Calculated properties

When Heusler NbRu2Al is calculated with hybrid DFT (HSE06) (remark: doubtful), the computed energy gap is 0.23 eV.

We ran optPBE-vdW on FeBi2PbO6 (R3) (R3 order with 29% unlike pairs) and found that its computed energy gap is 0.00 eV.